[DFT (r2SCAN)] VGeO4 [I41md, No. 109], (110) facet, 6.6 Å thick: maximum spin magnetic moment on a single atom = 1.268 μ_B
[MN15-L] Al [Fm-3m], Ta substituting for Al, 1.85% Ta (remark: doubtful: the k-mesh, or the interpolation on it, may be too coarse): density of electronic states g(E) within roughly 0.4 eV on either side of the Fermi level = 0.353 states/eV per atom
[DFT-PBEsol] TiTaCu [P4/nmm], (100) surface, 6.4 Å film: surface formation energy = 2.48 J/m²
[optB88-vdW] Pd3NiSiGe3 [Pm, No. 6]: density of electronic states g(E) within roughly 0.4 eV on either side of the Fermi level = 0.314 states/eV per atom
[DFT (r2SCAN)] ZrNiGe [Pnma, No. 62], (100) facet, 13.0 Å thick: mean nearest-neighbor separation = 2.481 Å, film thickness (nucleus to nucleus) = 12.66 Å, minimum interatomic distance = 2.300 Å
[hybrid DFT (HSE06)] wolframite-type GaNbO4, (001) facet, 12.4 Å thick: ionisation energy = 7.90 eV
[optB88-vdW] HfV3In2C2 [P3m1, No. 156]: density of electronic states g(E) within roughly 0.4 eV on either side of the Fermi level = 0.666 states/eV per atom
[DFT (r2SCAN)] ordered Ga1.5Al0.5NP [P3m1, No. 156], O_N center (next to 1 Al and 3 Ga), on 1 of 8 sublattice sites: unit cell dimension a = 3.560 Å, c lattice constant = 11.50 Å, average of the 4 shortest interatomic distances from the doping site = 2.142 Å, ΔV_atom/V_atom = 1.573 %